TbHCl2 (space group #194) by rev-vdW-DF2 -> heat of formation -1.95 eV per atom
Fe3Co3Si2 (space group #224) by r2SCAN+rVV10 -> heat of formation -0.40 eV per atom